Computed values

Compound & Symmetry & Case & Method & Remark & Result \\
\hline
RhSi & P213 & rhodium antisite on the silicon site (Rh(Si)) & r2SCAN + defect scattering theory & not checked against measurements; only the initial slope, as a whole at.% may add far less & residual resistivity in the dilute limit 665 μΩ cm per at.% \\
F⁻-mediated splitting of Ge(OH)3-SiH3 (SiGe model cluster) at its Ge–Si bond under aqueous conditions & - & 3 extra explicit H2O, [etchant] = 1 M, associative pathway & ωB97M-V/SMD//B3LYP-D4 & this method missed its lab check & electronic energy of the reactant complex relative to the separated reactants -56.8 kJ/mol; electronic energy of the first transition state relative to the separated reactants (Ge-F forms) -40.4 kJ/mol; electronic energy of the first intermediate relative to the separated reactants (adduct) -48.8 kJ/mol; electronic energy of the second transition state relative to the separated reactants (Ge-Si breaks) 71.7 kJ/mol; electronic energy of the second intermediate relative to the separated reactants (with the bond broken and a new group on the center) 65.5 kJ/mol; electronic energy of the third transition state relative to the separated reactants (H transfer) 79.5 kJ/mol \\
ionization of [Pt(H2O)4]²⁺ in water to H⁺ and the conjugate base [Pt(OH)(H2O)3]⁺ & - & - & ωB97M-V/SMD//B3LYP-D4 with 12 explicit outer waters plus a DLPNO-CCSD(T) correction found without them & the same calculation in ωB97M-V/SMD missed its lab check; the method's mean absolute error on like measurements is 1.9 log units & pKa at 25 °C 1.3 \\
gas-phase dissociation SiI(NMe2)⁻ → Si(NMe2) + I⁻ & - & - & ωB97M-V//ωB97X-D3(BJ) & not checked against measurements & dissociation energy at 0 K 0.71 eV \\
gaseous iPrCpH & - & name: 1-isopropylcyclopentadiene & ωB97X-D3(BJ) & - & shortest C-H bond length 1.092 Å; longest C-H bond length 1.107 Å; shortest C-C bond length 1.348 Å; longest C-C bond length 1.537 Å \\
Si & Fd-3m & primary knock-on silicon atom, primary knock-on atom with 4 bonds to Si, given 15.7 eV of kinetic energy along [-1 -0.32 -0.49], 54° from head-on with a bonded neighbor, aimed 0.6 Å wide of the Si atom 4.5 Å ahead, one 144-atom simulation at 0 K & r2SCAN molecular dynamics & from the last frame, without relaxing & number of vacant Si sites left 1; number of atoms left out of place (interstitial, shifted or on another element's site) 1; number of atoms that took a like atom's site 0.00; final distance of the struck atom from its site 4.5 Å \\
Ag2BiO3 & Pnna & r2SCAN-optimized geometry with lattice parameters a < b < c & LAK & its Fermi surface is small, so slight doping could change this greatly & mean Fermi velocity 3.41 ×10⁵ m/s \\
amorphous SiO2 film surface with an areal OH density of 4.1/nm² & - & reaction OH* + iPrOH → OiPr* + H2O (iPrOH = isopropanol), 1.45 nm² supercell, gas pressure 10 Pa & transition-state theory on r2SCAN+rVV10 & this method missed its lab check on sticking probabilities; one patch of a glass that a learned potential made; the slab has a lower form & log10 of the net rate per site in s⁻¹, ignoring competing reactions (150 °C) -4.8; log10 of the net rate per site in s⁻¹, ignoring competing reactions (250 °C) -4.1; log10 of the net rate per site in s⁻¹, ignoring competing reactions (350 °C) -3.7; log10 of the net rate per site in s⁻¹, ignoring competing reactions (450 °C) -3.4 \\
cubic diamond (C) & - & substitutional chlorine (Cl(C)), charge 0, spin 3/2, about C2v symmetry, nucleus: C with 4 C at 1.51 to 1.58 Å, 3.2 Å from the atom with the most spin, mean of 4 alike & PBEsol on HSE06 geometries & the ground state is unsure & isotropic ¹³C hyperfine coupling a 10.0 MHz; axial ¹³C hyperfine coupling b (A∥ = a + 2b) 0.46 MHz; net spin on the atom (in its Voronoi cell) 0.017 electrons \\
bare Mo(110) versus amorphous SiO2 with 4.1 OH per nm² & - & initial uptake of (diisopropylamino)silane with no inhibitor, precursor at 10 Pa & transition-state theory on rev-vdW-DF2//r2SCAN+rVV10 (no better than guessing on published processes) & this method missed its lab check on sticking probabilities; first steps on ideal surfaces, not a film's selectivity; one patch of a glass that a learned potential made; the reference surface relaxed to a lower form; the slab has a lower form; this approach missed its lab check on selectivity; uptake on Mo(110) may be too high & log10 of the uptake rate on Mo(110) over that on SiO2 (150 °C) 0.1; log10 of the uptake rate on Mo(110) over that on SiO2 (250 °C) 1.0; log10 of the uptake rate on Mo(110) over that on SiO2 (350 °C) 1.9 \\
cleavage of the Ta-N bond by aqueous F⁻ in the TaO(OH)2-NHTaO(OH)2 cluster model of an oxidized Ta nitride surface & - & 3 added explicit waters, c(etchant) = 1 mol/L, via initial addition of the new group to the metal & LC-ωPBE-D3(BJ)/SMD//B3LYP-D4 & this method missed its lab check; includes the metal's uptake of water; the metal may hold too few waters; forms with a further bridge, which can be much lower, were left out & Gibbs energy of the reactant complex relative to the separated reactants (25 °C) -74.5 kJ/mol; Gibbs energy of the first transition state relative to the separated reactants (Ta-F forms and H transfer, 25 °C) -62.2 kJ/mol; Gibbs energy of the intermediate relative to the separated reactants (with the bond whole and a new group other than water on the metal, 25 °C) -151.3 kJ/mol; Gibbs energy of the second transition state relative to the separated reactants (Ta-N breaks, 25 °C) -97.6 kJ/mol; Gibbs energy of the product complex relative to the separated reactants (25 °C) -170.3 kJ/mol \\
parallel two-layer stack with GaS (AbbA sites) below and HfS2 (CaB sites) above & - & bottom-up stacking notation, uppercase anions, strained into a commensurate 1×1 cell & rev-vdW-DF2 & not checked against measurements & valence band maximum relative to the vacuum above -6.280 eV; conduction band minimum relative to the vacuum above -5.361 eV \\
baddeleyite-type HfO2 & - & arsenic at the oxygen position (As(O)), charge +2, spin 1/2, on the O site with 3 Hf at a mean 2.08 Å, about C1 symmetry, nucleus: O with 4 Hf at 2.05 to 2.29 Å, 2.54 Å from the atom with the most spin & PBEsol on HSE06 geometries & this charge is never the stable one & isotropic ¹⁷O hyperfine coupling a -13.5 MHz; axial ¹⁷O hyperfine coupling b (A∥ = a + 2b) -4.42 MHz; quadrupole coupling eQVzz/h of ¹⁷O -1.34 MHz; net spin on the atom (in its Voronoi cell) 0.032 electrons \\
gas-phase ion-pair formation e⁻ + NiMe2 → NiMe⁺ + CH3⁻ + e⁻ & - & - & B2GP-PLYP-D3(BJ)//ωB97X-D3(BJ) & not checked against measurements; a ground state's spin is unsure & thermochemical threshold energy at 0 K 9.82 eV \\
BN & F-43m & chromium at the boron position (Cr(B)), most stable geometry for each charge state & HSE06 hybrid DFT & not checked against measurements & transition level above valence band (+1/0) 2.80 eV; pressure coefficient of the transition level's height above the valence band (+1/0) 7 meV/GPa; pressure coefficient of the transition level's depth below the conduction band (+1/0) -3 meV/GPa \\
gaseous P2H4 & - & name: diphosphane & r2SCAN-D4//ωB97X-D3(BJ) & not checked against measurements & adiabatic ionization energy 8.57 eV \\
InGaZnO4 in a low-density amorphous state at 5.24 g/cm³ & - & Ga atom (neighbours O at 1.94, 1.95, 2.00 and 2.00 Å; H at 1.69 Å; nearest metal Zn at 2.91 Å; 1.69 Å from the defect) at an O vacancy holding two H (charge +2; as one H on metal and a hydroxyl; the missing O was bonded to 2 Ga and 1 Zn; nearest metals Ga at 1.9 Å, Ga at 1.9 Å, Zn at 2.6 Å, In at 3.6 Å and Ga at 3.8 Å) & r2SCAN meta-GGA & such values missed their lab check; a learned potential made the glass & quadrupole coupling C_Q of ⁷¹Ga -9.9 MHz; field-gradient asymmetry η 0.71 \\
asymmetric 88° grain boundary (0 -1 1)/(2 3 -1) in δ-Ni2Si & - & - & r2SCAN meta-GGA & - & radius of the largest interstitial hole, to the nearest nucleus 1.80 Å \\
Y3Al5O12 garnet & - & sodium in an interstitial position (Na(i)) & HSE06 hybrid DFT & - & distance from the Na atom to its nearest neighbour, O (charge +1) 1.98 Å; distance from the Na atom to its nearest neighbour, O (charge 0) 1.99 Å \\
CoSi & P213 & substitutional H (H_Si) in the off-centre configuration & GGA-PBEsol & not checked against measurements; it's magnetic in only some functionals & formation energy relative to that of H's most stable site (extreme Co-rich limit, where a native defect costs no energy) 0.00 eV; formation energy relative to that of H's most stable site (extreme Si-rich limit, where a native defect costs no energy) 2.07 eV; formation energy relative to that of H's most stable site (chemical potentials midway between their two extremes) 0.77 eV \\
Cl at an interstitial site in amorphous In-Ga-Zn oxide (In:Ga:Zn = 1:2:1 at. ratio) & - & where the charge -1 state is a chloride ion with Cl bound to one Zn at 2.30 Å and one In at 2.94 Å, Fermi energy at the conduction band edge, relative to half a Cl2 molecule & HSE06 hybrid DFT & a learned potential made the glass; not checked against measurements; one site in one model & formation energy (charge -1) 0.01 eV \\
4H-SiC & - & boron at the carbon position (B(C)), at the k site of C, total magnetic moment 2 μ_B for q = +1 and 1 μ_B for q = 0 & DD-r2SCAN + one-dimensional multiphonon theory with HSE06 coupling & such values missed their lab check badly, and real capture can be far faster & direct multiphonon capture cross-section at 300 K (hole capture at charge 0) 1.9e-14 cm² \\
zincite (ZnO) & - & calcium at the zinc position (Ca(Zn)) & r2SCAN meta-GGA & - & distance from the Ca atom to its nearest neighbour, O (charge 0) 2.19 Å; displacement of the Ca atom from the lattice site (charge 0) 0.02 Å \\
amorphous Si3N4 with 4.3 NH2 and 4.3 NH per nm² & - & Mo(C6H6)2 adsorbed on a full inhibitor layer of acetic acid (bound by AcOH + NH2* → C2H3O2* + NH3; 4.3 per nm²), 1.16 nm² cell & HSE06-D3(BJ)//r2SCAN+rVV10 & not checked against measurements; a structure isn't fully relaxed; one patch of a glass that a learned potential made; the slab has a lower form & molecular adsorption energy (negative if bound) -0.76 eV \\